At the r2SCAN on HSE06 geometries level, the In-Y pair (InHf–YHf) in monoclinic HfO₂ (P2₁/c) (charge -1, spin 1/2, about C1 symmetry) (remark: this charge is never the stable one) shows a spin population summed over all Hf atoms of -0.03 electrons, a spin population summed over all In atoms of 0.00 electrons, a spin population summed over all O atoms of 1.03 electrons and a spin population summed over all Y atoms of 0.00 electrons.

According to hybrid DFT (HSE06), Hf-site Ta (TaHf) in HfZrO₄ (Pc) (polar orthorhombic phase, Hf and Zr in alternate (001) planes, charge 0, spin 1/2, about C1 symmetry) has a spin population summed over all Hf atoms of 0.01 electrons, a spin population summed over all O atoms of 0.23 electrons, a spin population summed over all Ta atoms of 0.70 electrons and a spin population summed over all Zr atoms of 0.07 electrons.